Simulation summary

Formula  Space group  System  Method  Result  experiment
dicopper oxide  Pn3̄m, No. 224  (311)-oriented surface, 3.8 Å thick layer  vdW-DF  calculated smallest direct gap 0.698 eV  bulk Cu2O (Pn-3m): band gap 2.0 eV (bulk)
Al5P2Sb3  Imm2  -  HSE  formation energy -0.41 eV per atom  -